Relaxed structures from a DFT study of Cr on Al's site in GaAl3P4 (P-43m)

They can include metastable forms and reference structures, such as a clean host or a free molecule. Learned potentials proposed many of the starting structures, and made any amorphous part.

A periodic cell (Al17CrGa6P24, charge +3), relaxed in r2SCAN with forces of up to 0.11 eV/Å left:
48
Lattice="-5.4726 -5.4726 5.4726 -5.4726 5.4726 5.4726 -5.4726 0 -10.9453" pbc="T T T"
P -6.731 1.458 -6.914
Al -8.199 -2.688 -5.493
Ga -10.888 0.026 -5.505
Al -8.219 2.788 -5.454
Ga -5.388 -0.032 -5.433
P -6.834 -1.367 -4.114
P -9.56 1.367 -4.111
P -12.314 4.091 -4.098
P -9.702 -4.008 -4.025
P -12.223 -1.429 -4.024
Al -8.184 0.006 -2.773
Cr -10.948 -2.72 -2.726
Al -13.711 0.009 -2.701
Al -2.734 -0.007 -2.737
Al -10.943 2.734 -2.738
Al -5.487 2.732 -2.704
P -6.827 -4.089 -1.387
P -9.671 -1.421 -1.437
P -4.092 -1.372 -1.375
P -6.849 1.34 -1.358
P -12.333 1.374 -1.364
P -9.575 4.092 -1.375
Al -8.185 -2.768 -0.001
Ga -11.006 0.027 0.031
Ga -5.463 -0.017 -0.008
Ga -0.084 -0.031 -0.042
Al -8.197 2.722 0.004
P -6.843 -1.368 1.346
P -9.58 -4.07 1.377
P -12.326 -1.356 1.391
P -9.552 1.339 1.355
P -4.117 1.378 1.389
P -6.851 4.101 1.371
Al -5.461 -2.739 2.701
Al -8.212 -0.039 2.737
Al -2.739 -0.005 2.689
Al -10.912 2.727 2.718
Al -13.68 0.003 2.786
Al -5.508 2.725 2.752
P -6.84 -4.068 4.095
P -9.578 -1.371 4.125
P -4.098 -1.361 4.088
P -6.868 1.337 4.119
P -4.12 4.106 4.113
Al -8.237 -2.77 5.47
Ga -10.96 -0.015 5.474
Al -8.223 2.722 5.468
P -9.574 1.342 6.829

A periodic cell (Al17CrGa6P24, charge +1, atomic moments summing to 1.9 μB), relaxed in r2SCAN:
48
Lattice="-5.4726 -5.4726 5.4726 -5.4726 5.4726 5.4726 -5.4726 0 -10.9453" pbc="T T T"
P -6.816 1.392 -6.863
P -9.585 4.114 -6.831
Al -8.212 -2.701 -5.478
Ga -10.914 0.012 -5.489
Ga -5.432 -0.007 -5.468
Al -8.21 2.769 -5.466
P -9.612 -4.073 -4.076
P -12.286 -1.387 -4.082
P -6.836 -1.36 -4.112
P -9.568 1.378 -4.113
Al -8.202 0.009 -2.765
Cr -10.951 -2.725 -2.731
Al -13.689 0.008 -2.709
Al -2.736 -0.007 -2.738
Al -10.948 2.738 -2.736
Al -5.479 2.733 -2.722
P -9.607 -1.387 -1.391
P -4.102 -1.375 -1.375
P -12.328 1.38 -1.357
P -6.85 1.354 -1.367
P -9.573 4.089 -1.367
Al -8.204 -2.765 0.003
Ga -10.979 0.012 0.014
Ga -5.474 -0.015 -0.006
Ga -0.043 -0.003 -0.006
Al -8.201 2.727 0.005
P -9.578 -4.099 1.379
P -12.325 -1.357 1.386
P -6.851 -1.373 1.359
P -9.571 1.355 1.362
P -4.119 1.369 1.369
P -6.841 4.098 1.372
Al -5.47 -2.74 2.719
Al -8.211 -0.014 2.736
Al -2.735 0.005 2.701
Al -10.937 2.732 2.728
Al -5.482 2.734 2.746
Al -13.687 0.006 2.772
P -6.843 -4.097 4.093
P -9.569 -1.375 4.112
P -4.099 -1.359 4.088
P -12.302 1.369 4.104
P -6.849 1.354 4.109
Al -8.217 -2.765 5.471
Ga -10.944 -0.013 5.475
Al -8.217 2.726 5.467
P -9.569 1.353 6.839
P -6.848 4.091 6.838

A periodic cell (Al17CrGa6P24, charge -1, atomic moments summing to 3.1 μB), relaxed in r2SCAN:
48
Lattice="-5.4726 -5.4726 5.4726 -5.4726 5.4726 5.4726 -5.4726 0 -10.9453" pbc="T T T"
P -6.836 -1.345 -9.57
Al -8.198 0.036 -8.189
P -9.555 -1.37 -6.844
P -6.883 1.404 -6.797
Ga -10.921 -5.443 -5.472
Al -8.174 -2.757 -5.499
Ga -5.5 0.028 -5.475
Al -8.247 2.716 -5.446
P -9.538 -4.068 -4.146
P -6.835 -1.379 -4.101
P -9.602 1.342 -4.081
P -4.102 1.367 -4.094
Al -5.496 2.735 -2.753
Cr -10.948 -2.728 -2.736
Al -5.472 -2.738 -2.731
Al -8.225 -0.037 -2.719
Al -2.738 -0.002 -2.736
Al -10.948 2.736 -2.736
P -6.841 -4.099 -1.358
P -4.101 -1.371 -1.362
P -12.292 1.342 -1.391
P -6.85 1.364 -1.373
P -9.585 4.126 -1.375
P -9.529 -1.406 -1.318
Al -8.185 -2.73 0.036
Ga -10.925 -0.037 -0.009
Ga -5.478 -0.001 0.006
Al -8.22 2.745 -0.015
P -12.337 -1.368 1.37
P -6.822 -1.366 1.402
P -9.576 1.376 1.367
P -4.107 1.374 1.359
P -6.846 4.102 1.363
Al -13.695 0.035 2.717
Al -8.211 0.012 2.737
Al -5.476 2.735 2.733
Al -5.454 -2.737 2.752
P -6.847 -4.104 4.094
P -9.601 -1.367 4.071
P -6.845 1.376 4.107
P -4.112 4.094 4.102
Al -8.236 -2.728 5.437
Ga -10.943 -0.001 5.466
Ga -5.493 -0.038 5.479
Al -8.2 2.745 5.488
P -6.89 -1.404 6.79
P -9.572 1.365 6.846
Al -8.196 -0.036 8.19

A periodic cell (Al17CrGa6P24, charge -3), relaxed in r2SCAN with forces of up to 0.12 eV/Å left:
48
Lattice="-5.4726 -5.4726 5.4726 -5.4726 5.4726 5.4726 -5.4726 0 -10.9453" pbc="T T T"
P -6.844 -1.342 -9.569
Al -8.209 0.021 -8.178
P -6.857 1.419 -6.859
P -9.563 -1.376 -6.831
Al -8.193 -2.743 -5.468
Ga -5.5 0.023 -5.506
Al -8.214 2.738 -5.497
Ga -10.898 -5.436 -5.446
Ga -10.984 -0.053 -5.43
P -9.568 -4.021 -4.079
P -6.833 -1.361 -4.104
P -9.579 1.367 -4.11
P -12.243 -1.453 -4.007
Al -13.632 -0.03 -2.759
Cr -10.961 -2.817 -2.726
Al -8.24 -0.025 -2.732
Al -2.729 0.037 -2.749
Al -10.939 2.734 -2.745
P -9.624 -1.457 -1.496
P -6.829 -4.089 -1.389
P -4.096 -1.344 -1.378
P -12.291 1.362 -1.38
P -6.847 1.395 -1.393
P -9.56 4.133 -1.392
Al -8.218 -2.689 -0.055
Ga -10.88 -0.062 -0.066
Ga -5.47 0.049 -0.008
Al -8.206 2.764 -0.014
P -9.56 -4.083 1.339
P -12.309 -1.371 1.34
P -6.839 -1.351 1.357
P -9.567 1.392 1.353
P -4.099 1.388 1.371
P -6.83 4.133 1.352
Al -10.931 -2.72 2.719
Al -5.467 -2.728 2.735
Al -13.673 0.024 2.679
Al -8.195 0.05 2.722
Al -10.926 2.749 2.722
Al -5.476 2.749 2.73
P -6.845 -4.085 4.11
P -9.551 -1.348 4.089
P -6.831 1.394 4.095
Al -8.177 -2.69 5.508
Ga -10.924 0.044 5.454
Al -8.191 2.761 5.465
P -9.548 1.391 6.843
P -9.58 -1.359 9.563

A periodic cell (Al17CrGa6P24, charge -3, atomic moments summing to 3.3 μB), relaxed in r2SCAN:
48
Lattice="-5.4726 -5.4726 5.4726 -5.4726 5.4726 5.4726 -5.4726 0 -10.9453" pbc="T T T"
P -6.837 -1.358 -9.576
Al -8.198 0.008 -8.175
P -9.579 -1.383 -6.836
P -6.86 1.34 -6.82
Al -8.227 -2.782 -5.454
Ga -5.522 -0.005 -5.475
Al -8.196 2.689 -5.497
P -9.56 -4.124 -4.118
P -6.862 -1.389 -4.076
P -9.579 1.374 -4.095
P -4.105 1.357 -4.106
Cr -10.957 -2.722 -2.735
Al -5.493 -2.736 -2.724
Al -8.228 -0.007 -2.702
Al -2.741 -0.008 -2.736
Al -10.95 2.72 -2.739
P -6.853 -4.115 -1.36
P -4.106 -1.375 -1.366
P -12.313 1.373 -1.375
P -6.83 1.38 -1.365
P -9.582 4.109 -1.373
P -9.55 -1.341 -1.336
Al -8.231 -2.703 -0.01
Ga -16.366 0.008 0.001
Ga -10.925 -0.011 -0.011
Ga -5.473 -0.015 0.007
Al -8.222 2.751 -0.011
P -12.315 -1.386 1.359
P -6.839 -1.37 1.391
P -9.579 1.388 1.386
P -4.093 1.363 1.364
P -6.846 4.099 1.369
Al -10.95 -2.728 2.718
Al -13.692 0.004 2.701
Al -8.213 0.003 2.737
Al -5.456 2.738 2.727
Al -5.472 -2.731 2.757
P -6.846 -4.113 4.105
P -9.585 -1.373 4.087
P -6.845 1.394 4.085
Al -8.185 -2.706 5.486
Ga -10.947 -0.017 5.468
Ga -5.493 0.003 5.479
Al -8.197 2.748 5.488
P -6.867 -1.333 6.801
P -9.591 1.384 6.838
Al -8.188 0.001 8.171
P -9.556 -1.385 9.546

A periodic cell (Al17CrGa6P24, charge -2, atomic moments summing to 3.5 μB), relaxed in r2SCAN:
48
Lattice="-5.4726 -5.4726 5.4726 -5.4726 5.4726 5.4726 -5.4726 0 -10.9453" pbc="T T T"
P -6.839 -1.365 -9.575
Al -8.195 0 -8.169
P -6.855 1.332 -6.818
Al -8.231 -2.779 -5.45
Ga -5.524 -0.014 -5.471
Al -8.19 2.693 -5.495
P -9.566 -4.138 -4.125
P -6.865 -1.392 -4.073
P -9.581 1.37 -4.1
P -4.107 1.358 -4.109
Cr -10.95 -2.73 -2.733
Al -5.491 -2.736 -2.718
Al -8.235 -0.008 -2.705
Al -2.739 0.008 -2.736
Al -10.948 2.723 -2.737
P -6.86 -4.107 -1.364
P -4.107 -1.367 -1.364
P -12.313 1.369 -1.372
P -6.833 1.385 -1.369
P -9.582 4.105 -1.371
P -9.557 -1.337 -1.336
Al -8.235 -2.706 -0.01
Ga -16.368 -0.013 -0.003
Ga -10.924 -0.008 -0.009
Ga -5.474 0.01 0.009
Al -8.218 2.745 -0.006
P -12.311 -1.386 1.36
P -6.843 -1.366 1.385
P -9.581 1.395 1.388
P -4.087 1.366 1.366
P -6.841 4.108 1.365
Al -10.942 -2.733 2.72
Al -13.698 0 2.697
Al -8.21 0.021 2.737
Al -5.457 2.738 2.72
Al -5.481 -2.733 2.753
P -6.843 -4.116 4.109
P -9.579 -1.367 4.088
P -4.11 -1.387 4.111
P -6.838 1.396 4.085
Al -8.185 -2.705 5.483
Ga -10.947 0.009 5.462
Ga -5.494 -0.008 5.479
Al -8.202 2.744 5.48
P -6.86 -1.336 6.806
P -9.589 1.385 6.843
Al -8.184 -0.009 8.176
P -9.554 -1.392 9.546

A periodic cell (Al17CrGa6P24, atomic moments summing to 2.6 μB), relaxed in r2SCAN:
48
Lattice="-5.4726 -5.4726 5.4726 -5.4726 5.4726 5.4726 -5.4726 0 -10.9453" pbc="T T T"
P -6.855 -1.351 -9.558
P -6.917 1.406 -6.817
Al -8.161 -2.724 -5.503
Ga -5.46 0.033 -5.501
Ga -10.96 -5.442 -5.448
Ga -10.958 -0.03 -5.442
Al -8.259 2.749 -5.44
P -9.499 -4.075 -4.128
P -6.817 -1.352 -4.126
P -9.597 1.359 -4.086
P -12.328 -1.396 -4.042
Al -8.194 -0.002 -2.756
Cr -10.947 -2.816 -2.742
Al -2.736 0.003 -2.736
Al -10.947 2.745 -2.736
P -9.575 -1.402 -1.429
P -4.097 -1.374 -1.373
P -12.296 1.36 -1.385
P -6.841 1.367 -1.377
P -9.566 4.12 -1.387
Al -8.199 -2.742 -0.026
Ga -10.935 -0.029 -0.031
Ga -5.479 -0.009 -0.006
Al -8.21 2.74 -0.012
P -9.561 -4.093 1.359
P -12.304 -1.378 1.361
P -6.852 -1.372 1.363
P -9.568 1.358 1.351
P -4.131 1.366 1.376
P -6.847 4.099 1.373
Al -10.937 -2.741 2.732
Al -5.485 -2.737 2.74
Al -13.651 0.006 2.726
Al -8.212 -0.003 2.736
Al -2.767 0.009 2.749
Al -10.933 2.737 2.718
Al -5.489 2.735 2.756
P -6.858 -4.091 4.115
P -9.57 -1.374 4.109
P -4.115 -1.378 4.114
P -12.29 1.367 4.098
P -6.853 1.355 4.122
P -4.131 4.119 4.125
Al -8.223 -2.741 5.499
Ga -10.94 -0.007 5.477
Al -8.21 2.74 5.485
P -9.582 1.371 6.85
Al -8.229 0.002 8.229

A periodic cell (Al17CrGa6P24, charge +2, atomic moments summing to 1.4 μB), relaxed in r2SCAN with forces of up to 0.12 eV/Å left:
48
Lattice="-5.4726 -5.4726 5.4726 -5.4726 5.4726 5.4726 -5.4726 0 -10.9453" pbc="T T T"
P -9.56 -1.361 -6.855
P -6.802 1.407 -6.86
Al -8.2 -2.716 -5.476
Ga -10.902 0.007 -5.492
Ga -5.425 -0.031 -5.465
Al -8.215 2.758 -5.476
P -9.621 -4.057 -4.087
P -12.279 -1.379 -4.091
P -6.836 -1.361 -4.112
P -9.562 1.38 -4.116
Al -8.206 0.002 -2.766
Cr -10.95 -2.726 -2.735
Al -13.68 -0.001 -2.714
Al -2.731 -0.02 -2.741
Al -10.942 2.725 -2.742
Al -5.482 2.723 -2.724
P -9.609 -1.381 -1.39
P -4.091 -1.384 -1.377
P -12.325 1.382 -1.368
P -6.847 1.351 -1.361
P -9.573 4.091 -1.376
Al -8.203 -2.752 -0.008
Ga -10.983 0.007 0.008
Ga -5.473 -0.031 -0.012
Al -8.212 2.715 -0.003
P -9.575 -4.088 1.367
P -12.325 -1.36 1.376
P -6.846 -1.379 1.356
P -9.569 1.345 1.36
P -4.103 1.368 1.36
P -6.846 4.089 1.366
Al -5.46 -2.746 2.715
Al -8.209 -0.028 2.735
Al -2.735 -0.013 2.696
Al -10.936 2.718 2.728
Al -5.483 2.714 2.736
Al -13.683 -0.007 2.761
P -6.841 -4.086 4.094
P -9.573 -1.379 4.11
P -6.851 1.346 4.106
P -12.311 1.369 4.102
Al -8.209 -2.752 5.47
Ga -10.945 -0.025 5.472
Al -8.207 2.714 5.471
Ga -5.514 5.449 5.455
P -9.565 1.348 6.834
P -6.839 4.091 6.839
P -9.584 -1.362 9.574

A periodic cell (Al35CrGa12P48, charge +1, atomic moments summing to 1.9 μB), relaxed in r2SCAN:
96
Lattice="5.4726 10.9453 5.4726 5.4726 5.4726 -10.9453 -5.4726 10.9453 -5.4726" pbc="T T T"
P 1.343 17.817 -15.03
Al 2.738 16.423 -13.656
P 1.368 15.044 -12.314
P 4.091 23.254 -12.315
Ga -0.001 10.948 -10.946
Al 2.743 13.683 -10.938
Ga 0.028 16.416 -10.934
Al 2.74 19.14 -10.94
P 1.38 12.306 -9.571
P -1.369 15.056 -9.584
P 4.104 15.058 -9.577
P 1.371 17.795 -9.567
P 4.099 20.524 -9.583
P 4.154 9.549 -9.537
Al -0.01 8.217 -8.208
Cr 5.482 8.198 -8.192
Al 2.742 10.95 -8.181
Al 0.005 13.689 -8.203
Al 5.475 13.699 -8.208
Al 2.744 16.422 -8.201
Al 5.476 19.158 -8.207
Al 2.737 21.886 -8.208
Al 5.473 24.619 -8.209
P 4.123 6.867 -6.857
P 6.808 9.564 -6.863
P 1.361 9.585 -6.843
P -1.385 12.322 -6.838
P 4.102 12.334 -6.843
P 1.369 15.059 -6.84
P 6.843 15.059 -6.84
P 4.101 17.802 -6.84
P 1.37 20.528 -6.84
P 6.852 20.525 -6.83
P 4.1 23.264 -6.844
Al 2.736 2.739 -5.477
Al -2.738 8.213 -5.469
Al 2.731 8.244 -5.467
Ga -0.003 10.959 -5.469
Ga 5.442 10.964 -5.463
Al -2.732 13.717 -5.477
Al 2.734 13.698 -5.466
Al 8.202 13.681 -5.48
Ga 0.003 16.431 -5.473
Ga 5.469 16.426 -5.478
Ga 10.914 16.418 -5.483
Al 8.212 19.141 -5.468
Al 2.733 19.161 -5.467
P 1.373 6.85 -4.115
P -1.378 9.591 -4.103
P 4.106 9.583 -4.095
P 1.373 12.321 -4.105
P 6.846 12.311 -4.108
P 9.577 15.045 -4.105
P -1.361 15.054 -4.102
P 4.109 15.061 -4.104
P 1.371 17.793 -4.097
P 6.836 17.799 -4.102
P 4.102 20.531 -4.104
Al 8.205 16.42 -2.764
Al 2.743 5.485 -2.742
Al 0.004 8.223 -2.735
Al 5.475 8.215 -2.725
Al 2.736 10.957 -2.73
Al 0.012 13.688 -2.735
Al 5.474 13.689 -2.742
Al 2.736 16.42 -2.734
Al -0.009 19.156 -2.738
Al 2.73 21.892 -2.738
P 1.368 4.112 -1.379
P -1.367 6.837 -1.366
P 4.099 6.85 -1.369
P 1.369 9.587 -1.368
P -1.366 12.327 -1.373
P 4.109 12.324 -1.371
P 1.37 15.056 -1.366
P 6.852 15.063 -1.375
P 4.099 17.796 -1.37
P 1.361 20.53 -1.36
Ga 0.033 5.489 -0.006
Al 2.741 8.224 -0.002
Ga 0.003 10.953 0.004
Ga 5.474 10.951 -0.001
Al 2.74 13.687 -0.003
Ga 0 16.419 0.001
Ga 5.469 16.424 -0.006
P 1.373 6.859 1.372
P 4.104 9.587 1.371
P 1.371 12.326 1.367
P 6.845 12.32 1.369
P 4.104 15.058 1.365
P 1.372 17.79 1.369
Al 2.737 5.477 2.711
Al 2.73 10.95 2.73
Al 5.473 13.688 2.723
Al 2.736 16.415 2.736
P 4.101 12.327 4.092

A periodic cell (Al35CrGa12P48, charge -1, atomic moments summing to 3.1 μB), relaxed in r2SCAN:
96
Lattice="5.4726 10.9453 5.4726 5.4726 5.4726 -10.9453 -5.4726 10.9453 -5.4726" pbc="T T T"
Al 0.002 13.707 -13.683
Al 2.724 21.851 -13.662
P 4.09 12.324 -12.32
P 1.365 15.077 -12.316
Ga 0.004 10.952 -10.951
Al 2.725 13.689 -10.957
Ga -0.03 16.447 -10.951
Ga 5.44 10.916 -10.947
Al 2.758 19.157 -10.92
P 4.069 9.545 -9.624
P 1.379 12.315 -9.58
P 6.837 12.286 -9.577
P -1.37 15.045 -9.57
P 4.107 15.038 -9.578
P 1.376 17.781 -9.569
P 4.123 20.526 -9.56
P 6.84 23.27 -9.575
Al 2.748 5.503 -8.183
Al 0.006 8.205 -8.212
Cr 5.473 8.211 -8.2
Al -2.73 10.943 -8.215
Al 2.751 10.905 -8.239
Al 0.009 13.676 -8.225
Al 5.473 13.656 -8.211
Al 2.736 16.405 -8.212
Al 0.002 19.148 -8.213
Al 5.474 19.153 -8.21
Al 2.742 21.892 -8.209
Al 8.203 21.893 -8.211
P -1.348 12.313 -6.869
P 6.824 20.524 -6.862
P 4.061 6.87 -6.795
P 6.887 9.538 -6.799
P 1.366 9.574 -6.843
P 4.107 12.286 -6.848
P 1.376 15.035 -6.844
P 6.838 15.039 -6.845
P 4.102 17.781 -6.85
P 1.37 20.521 -6.843
P 4.104 23.272 -6.849
Al 2.738 2.741 -5.472
Ga 0.001 5.477 -5.469
Al -2.736 8.215 -5.474
Al 2.712 8.197 -5.452
Ga -0.001 10.941 -5.48
Ga 5.503 10.909 -5.48
Ga -5.444 10.986 -5.461
Al -2.716 13.672 -5.499
Al 2.744 13.657 -5.48
Al 8.221 13.691 -5.464
Ga 0.004 16.409 -5.474
Ga 5.475 16.414 -5.471
Al 2.742 19.151 -5.478
Al 8.191 19.164 -5.495
P 1.349 6.842 -4.077
P -1.369 9.579 -4.106
P 4.102 9.571 -4.1
P 1.374 12.306 -4.1
P 6.847 12.32 -4.101
P -4.056 12.353 -4.138
P -1.363 15.045 -4.11
P 4.103 15.037 -4.108
P 9.581 15.078 -4.103
P 1.373 17.787 -4.107
P 6.841 17.785 -4.109
P 4.107 20.519 -4.111
Al -2.748 10.974 -2.761
Al 2.729 5.463 -2.736
Al -0.018 8.209 -2.731
Al 2.737 10.929 -2.734
Al -0.002 13.675 -2.739
Al 5.478 13.679 -2.733
Al 2.737 16.41 -2.741
Al 0.006 19.151 -2.733
P 1.367 4.1 -1.375
P 4.104 6.836 -1.373
P 1.366 9.564 -1.363
P -1.367 12.313 -1.367
P 4.096 12.315 -1.373
P 1.368 15.047 -1.371
P 6.838 15.051 -1.368
P -1.374 17.79 -1.377
P 4.098 17.788 -1.376
P 1.371 20.526 -1.375
Al 2.729 8.185 0.005
Ga 0 10.942 -0.001
Ga 5.469 10.943 -0.002
Al 2.734 13.68 0.003
Ga -0.001 16.424 -0.001
P 4.103 9.564 1.364
P 1.372 12.309 1.372
P 6.841 12.314 1.366
P 4.1 15.05 1.367
Al 2.74 10.933 2.736
Al 5.47 13.679 2.737
P 4.095 12.312 4.093

A periodic cell (Al35CrGa12P48, charge -2, atomic moments summing to 3.5 μB), relaxed in r2SCAN:
96
Lattice="5.4726 10.9453 5.4726 5.4726 5.4726 -10.9453 -5.4726 10.9453 -5.4726" pbc="T T T"
Al 0.003 13.694 -13.683
P 1.366 15.06 -12.315
P 4.085 17.784 -12.322
Al 2.723 13.681 -10.959
Ga -0.045 16.42 -10.956
Al 2.712 19.181 -10.965
Al 2.768 8.235 -10.921
Ga 0.014 10.943 -10.948
Ga 5.427 10.927 -10.935
Al -2.735 13.676 -10.939
Ga 5.466 21.893 -10.947
P 4.098 9.586 -9.59
P 1.372 12.319 -9.575
P -1.379 15.028 -9.553
P 4.102 15.043 -9.581
P 1.367 17.78 -9.587
P 6.838 17.777 -9.568
P 4.109 20.516 -9.571
Al 2.756 5.473 -8.172
Al 0.023 8.198 -8.21
Cr 5.487 8.187 -8.194
Al -2.719 10.936 -8.212
Al 2.76 10.916 -8.244
Al 8.188 10.922 -8.18
Al -0.003 13.664 -8.219
Al 5.471 13.665 -8.211
Al 2.724 16.413 -8.222
Al 5.475 19.164 -8.209
Al 2.739 21.889 -8.213
Al 8.209 21.885 -8.206
P -1.354 12.311 -6.856
P 4.106 17.777 -6.855
P 4.075 6.808 -6.815
P 1.382 9.569 -6.843
P 6.862 9.601 -6.813
P 4.102 12.303 -6.845
P 1.367 15.036 -6.849
P 6.841 15.041 -6.843
P 9.577 17.777 -6.833
P 1.367 20.515 -6.845
P 6.843 20.511 -6.848
P 4.107 23.259 -6.845
Ga 0.009 5.473 -5.459
Al -2.728 8.204 -5.475
Al 2.752 8.167 -5.487
Ga -5.424 10.944 -5.467
Ga 0.003 10.932 -5.486
Ga 5.511 10.933 -5.481
Al -2.754 13.639 -5.462
Al 2.739 13.665 -5.483
Al 8.222 13.685 -5.461
Ga -0.008 16.4 -5.476
Ga 5.482 16.419 -5.464
Al 2.744 19.145 -5.482
P 1.366 6.84 -4.079
P -1.353 9.563 -4.11
P 4.103 9.572 -4.115
P -4.078 12.28 -4.134
P 1.369 12.309 -4.101
P 6.845 12.334 -4.084
P -1.38 15.043 -4.108
P 4.101 15.039 -4.104
P 9.582 15.057 -4.107
P 1.371 17.779 -4.116
P 6.861 17.778 -4.101
P 4.113 20.508 -4.11
Al 5.471 8.201 -2.754
Al -2.755 10.949 -2.776
Al 0 2.726 -2.719
Al 2.722 5.45 -2.727
Al -0.011 8.198 -2.741
Al 2.737 10.924 -2.745
Al -0.018 13.672 -2.741
Al 5.473 13.679 -2.723
Al 2.736 16.41 -2.738
Al 0.012 19.144 -2.741
P 1.363 4.097 -1.357
P 4.101 6.838 -1.376
P -1.381 6.856 -1.384
P 1.363 9.568 -1.372
P 4.088 12.311 -1.374
P 1.365 15.041 -1.374
P 6.826 15.034 -1.357
P -1.365 17.799 -1.38
P 4.106 17.78 -1.375
P 1.387 20.498 -1.399
Al 2.725 8.192 0.001
Ga -0.011 10.948 -0.011
Ga 5.469 10.943 -0.001
Al 2.728 13.675 0.007
P 1.366 6.83 1.365
P 4.104 9.564 1.364
P 6.843 12.306 1.372
P 4.104 15.039 1.371
P 1.37 17.786 1.369
Al 2.747 10.94 2.746

A periodic cell (Al35CrGa12P48, atomic moments summing to 2.5 μB), relaxed in r2SCAN:
96
Lattice="5.4726 10.9453 5.4726 5.4726 5.4726 -10.9453 -5.4726 10.9453 -5.4726" pbc="T T T"
P 1.379 17.809 -14.994
Al -0.001 13.688 -13.68
Al 2.738 21.871 -13.677
P 1.368 15.055 -12.314
P 4.098 23.26 -12.314
Ga 0.003 16.437 -10.952
Ga 5.473 5.506 -10.922
Ga 5.463 10.943 -10.949
Al 2.731 13.682 -10.947
Al 2.773 19.142 -10.919
Ga 5.474 21.894 -10.942
P 4.043 9.573 -9.617
P 1.354 12.328 -9.574
P 6.842 12.301 -9.572
P 4.107 15.043 -9.58
P -1.375 15.063 -9.583
P 1.378 17.787 -9.57
P 4.116 20.527 -9.565
Al 2.74 5.493 -8.217
Cr 5.46 8.275 -8.227
Al 2.719 10.945 -8.223
Al -2.743 10.951 -8.206
Al -0.01 13.698 -8.21
Al 5.474 13.674 -8.21
Al 2.739 16.407 -8.209
Al 8.214 16.415 -8.202
Al 5.469 19.149 -8.212
Al 0.004 19.152 -8.209
Al 2.737 21.888 -8.209
Al 8.204 21.89 -8.211
P 4.127 6.871 -6.866
P 4.1 12.303 -6.853
P 6.817 20.53 -6.86
P 6.881 9.524 -6.819
P 1.359 9.583 -6.847
P -1.384 12.329 -6.841
P 1.371 15.048 -6.837
P 6.841 15.046 -6.841
P 4.096 17.787 -6.845
P 9.571 17.798 -6.84
P 1.369 20.523 -6.841
P 4.094 23.271 -6.845
Al 2.732 2.746 -5.475
Ga 0 5.478 -5.476
Al -2.737 8.217 -5.467
Al 2.741 8.22 -5.487
Ga 5.478 10.927 -5.487
Ga -0.006 10.953 -5.477
Al -2.741 13.694 -5.456
Al 2.74 13.671 -5.475
Al 8.212 13.686 -5.47
Ga 0.006 16.423 -5.469
Ga 5.468 16.417 -5.475
Al 2.736 19.156 -5.471
Al 8.171 19.16 -5.499
Ga 5.464 21.897 -5.474
P 1.376 6.848 -4.112
P -1.365 9.584 -4.103
P 4.107 9.575 -4.105
P 1.374 12.309 -4.103
P 6.845 12.309 -4.111
P 4.101 15.048 -4.107
P -1.356 15.051 -4.1
P 9.578 15.06 -4.101
P 1.373 17.795 -4.094
P 6.831 17.793 -4.109
P 4.097 20.529 -4.102
Al -0.002 2.74 -2.736
Al 2.732 5.474 -2.737
Al 0.007 8.214 -2.742
Al -2.722 10.948 -2.721
Al 2.743 10.941 -2.735
Al 0.011 13.679 -2.733
Al 5.475 13.681 -2.744
Al 2.737 16.415 -2.734
Al -0.001 19.162 -2.727
Al 5.466 19.157 -2.739
P 1.366 4.105 -1.368
P -1.371 6.848 -1.378
P 4.105 6.84 -1.373
P 1.38 9.569 -1.366
P -1.35 12.313 -1.362
P 4.106 12.32 -1.371
P 1.371 15.051 -1.365
P 6.844 15.06 -1.379
P 4.096 17.794 -1.371
P 1.365 20.538 -1.354
Al 2.741 8.197 0.007
Ga 0.013 10.938 0.004
Ga 5.474 10.947 0.001
Al 2.74 13.682 0.003
P 4.104 9.577 1.369
P 1.378 12.313 1.373
P 6.842 12.323 1.369
P 4.105 15.055 1.367
P 1.37 17.795 1.371

A periodic cell (Al17CrGa6P24, atomic moments summing to 2.6 μB), relaxed in r2SCAN:
48
Lattice="-5.4726 -5.4726 5.4726 -5.4726 5.4726 5.4726 -5.4726 0 -10.9453" pbc="T T T"
Ga -5.502 0.026 -10.913
P -6.937 1.348 -6.853
Al -8.193 -2.737 -5.468
Ga -5.471 0.017 -5.51
Al -8.242 2.744 -5.469
Ga -10.945 -0.024 -5.444
P -9.58 -4.056 -4.084
P -12.307 -1.411 -4.063
P -6.82 -1.359 -4.12
P -9.584 1.372 -4.094
Al -8.162 0.035 -2.76
Cr -10.951 -2.752 -2.65
Al -13.687 -0.009 -2.722
Al -2.751 0.005 -2.74
Al -10.95 2.739 -2.735
P -4.104 -1.382 -1.379
P -9.503 -1.348 -1.418
P -12.31 1.365 -1.371
P -6.816 1.396 -1.377
P -9.569 4.113 -1.388
Al -8.188 -2.74 -0.022
Ga -10.928 -0.016 -0.032
Ga -5.472 -0.004 -0.009
Al -8.208 2.743 -0.013
P -9.574 -4.093 1.344
P -12.307 -1.367 1.35
P -6.838 -1.374 1.364
P -1.389 -1.37 1.383
P -9.562 1.356 1.352
P -4.126 1.37 1.38
P -6.855 4.106 1.376
Al -5.487 -2.756 2.74
Al -10.927 -2.721 2.725
Al -13.674 0.011 2.719
Al -8.195 0.001 2.735
Al -2.791 -0.03 2.741
Al -10.939 2.725 2.716
Al -5.488 2.744 2.753
P -6.868 -4.104 4.109
P -9.558 -1.365 4.1
P -4.127 -1.403 4.121
P -12.298 1.355 4.095
P -6.841 1.362 4.125
P -4.131 4.126 4.125
Al -8.221 -2.743 5.492
Ga -10.942 -0.017 5.472
Al -8.213 2.732 5.481
P -9.578 1.355 6.846
